DFT results

1. I4/mmm In(110) on Fm-3m YB12(100): r²SCAN+rVV10 ideal work of separation (W_sep) 2.15 J m⁻², minimum interfacial distance 2.37 Å, Φ(In) − Φ(YB12) -1.02 eV
2. Cmcm TaB(010) on Immm Ti3B4(001): r²SCAN+rVV10 ideal work of separation (W_sep) 7.07 J m⁻², minimum interfacial distance 2.52 Å, Φ(TaB) − Φ(Ti3B4) 0.744 eV
3. hexagonal K3P(0001) grown on perovskite GdScO3(110): r²SCAN+rVV10 ideal work of separation (W_sep) 1.03 J m⁻², minimum interfacial distance 2.60 Å, dipole potential step across the interface 0.405 eV
4. cubic CdTe(110) grown on tetragonal ZnGeP2(110): r²SCAN+rVV10 ideal work of separation (W_sep) 0.548 J m⁻², minimum interfacial distance 2.45 Å, dipole potential step across the interface -0.618 eV
5. tetragonal YSi2(101) grown on monoclinic Bi2Se3O10(100): r²SCAN+rVV10 (remark: this method failed a lab check: work of separation) ideal work of separation (W_sep) 1.72 J m⁻²
6. cubic AlAs(100) grown on tetragonal Cu2CdGeSe4(001): r²SCAN+rVV10 ideal work of separation (W_sep) 1.40 J m⁻², minimum interfacial distance 2.35 Å, dipole potential step across the interface 1.21 eV
7. fcc Ag(100) grown on β-BeO2H2(001): r²SCAN+rVV10 (remark: this method failed a lab check: work of separation) ideal work of separation (W_sep) 0.369 J m⁻²
8. fcc Pd(100) grown on half-Heusler TmNiSb(100): r²SCAN+rVV10 (remark: this method failed a lab check: work of separation) ideal work of separation (W_sep) 3.46 J m⁻²
9. monoclinic As2Se3(010) grown on cubic SrSe(100): r²SCAN+rVV10 ideal work of separation (W_sep) 0.346 J m⁻², minimum interfacial distance 3.20 Å, dipole potential step across the interface 0.387 eV
10. cubic AlP(100) grown on tetragonal ZrO2(100), coincidence cell 2: r²SCAN+rVV10 ideal work of separation (W_sep) 2.23 J m⁻², minimum interfacial distance 1.79 Å, dipole potential step across the interface 1.91 eV
11. rhombohedral As(0001) grown on cubic AlP(110): r²SCAN+rVV10 (remark: this method failed a lab check: work of separation) ideal work of separation (W_sep) 0.306 J m⁻²
12. tetragonal Ti3Ge(101) grown on fcc Al(111): r²SCAN+rVV10 ideal work of separation (W_sep) 3.06 J m⁻², minimum interfacial distance 2.54 Å, Φ(Ti3Ge) − Φ(Al) -0.0808 eV
13. trigonal HfSe2(0001) grown on tetragonal MgF2(110): r²SCAN+rVV10 ideal work of separation (W_sep) 0.236 J m⁻², minimum interfacial distance 2.98 Å, dipole potential step across the interface 0.0245 eV
14. tetragonal Mo5Ge3(110) grown on fcc Cu(110): r²SCAN+rVV10 ideal work of separation (W_sep) 3.61 J m⁻², minimum interfacial distance 2.34 Å, Φ(Mo5Ge3) − Φ(Cu) -0.0401 eV
15. Fm-3m Al(111) on C2/c Bi2Ti4O11(201): r²SCAN+rVV10 (remark: this method failed a lab check: work of separation) ideal work of separation (W_sep) 1.21 J m⁻²
16. TiSi2(010) (Cmcm) grown on cubic NiMnSb(111): r²SCAN+rVV10 ideal work of separation (W_sep) 3.33 J m⁻², minimum interfacial distance 2.32 Å, Φ(TiSi2) − Φ(NiMnSb) -0.148 eV